{"compound": "Si–N bond cleavage by HF together with H3O⁺ in the silicon nitride cluster model Si(NHSiH3)3-NH2 in aqueous solution", "system": "associative reaction path, 1 M etchant as a preformed complex, 3 added explicit waters", "method": "LC-ωPBE-D3(BJ)/SMD//B3LYP-D4", "remark": "this method missed its lab check", "Gibbs free energy of the product complex relative to the separated reactants at 25 °C [kJ/mol]": -102.6}
{"compound": "a-Si3N4 (4.3 NH2/nm², 4.3 NH/nm²) vs. a-SiO2 (4.1 OH/nm²)", "system": "initial uptake of tricarbonyl(trimethylenemethane)ruthenium after the inhibitor acetic acid (100 Pa; a full layer wherever it stays), 10 Pa precursor partial pressure", "method": "transition-state theory on r2SCAN+rVV10 (no better than guessing on published processes)", "remark": "this method missed its lab check on sticking probabilities; first steps on ideal surfaces, not a film's selectivity; one patch of a glass that a learned potential made; the reference surface relaxed to a lower form; the slab has a lower form; this approach missed its lab check on selectivity; uptake on Si3N4 is rough; uptake on SiO2 may be too high", "log10(R_Si3N4/R_SiO2) for uptake at 150 °C": 0.2, "log10(R_Si3N4/R_SiO2) for uptake at 250 °C": 0.5}
{"compound": "CH3CH2CH2CH3 on the Si-terminated (110) surface of Mo3Si", "method": "rev-vdW-DF2", "remark": "this method missed its lab check", "energy of adsorption (negative = exothermic) [eV]": -0.41, "ΔE_form (ref. CH4(g) and H2(g)) [eV]": 1.54}
{"compound": "AlMe3 adsorbed on amorphous Si3N4 with 4.3 NH2 and 4.3 NH per nm²", "system": "associative (non-dissociative) adsorption at 0.86 nm⁻²", "method": "r2SCAN+rVV10", "remark": "one small patch, and a learned potential made the glass; the surface is metastable, as it has a lower form", "net charge of the adsorbed species by Bader partitioning [e]": 0.01, "vacuum level shift upon adsorption [eV]": 0.94}